First-principles data

At the TASK level, O_i near SiO2/4H-SiC on the polar (0001) and (0001̄) faces (model 3) (2.8 Å past interface 1 into amorphous SiO2 on the 4H-SiC(0001) Si face, bonds to 2 Si when charged 0, to 2 Si when charged -2) (remark: one site in one model; shallow levels aren't counted; the defect moves or rebonds away from this site) shows a stable charge state at the VBM of 4H-SiC of 0.00 e and a stable defect charge in the n-type limit (EF = E_CBM) of 4H-SiC of -2 e.

At the HSE06 level, C_i near the Al2O3/4H-SiC(0001) interface (1.1 Å into amorphous Al2O3 from interface 1 (Si face, (0001), of 4H-SiC), bonded to 1 Al + 2 O at charge +2 and to 3 Al + 1 O at charge -2) (remark: one site in one model; shallow levels aren't counted; includes a wider rearrangement of the stack; the defect moves or rebonds away from this site; its depth differs with its charge) shows a stable charge state at the VBM of 4H-SiC of 2 e and a stable defect charge in the n-type limit (EF = E_CBM) of 4H-SiC of -2 e.